rev-vdW-DF2 gives CHCHO adsorbed on Ru(10-15) a closest C(ads)–Ru(surf) contact of 2.08 Å, a closest O(ads)–Ru(surf) contact of 2.06 Å, an intramolecular C–H bond length of the adsorbed species of 1.10 Å, an intra-adsorbate C–C bond length of 1.41 Å and an intramolecular C–O bond length of the adsorbed species of 1.35 Å.